Crystal; Symmetry; Method; Average volume per atom [Å^3/atom]
PbNb₁₅N₂₀; No. 8; r2SCAN; 11.7
Th2Zn17-type Sm₂Fe₁₅Al₂; No. 166; r2SCAN; 14.2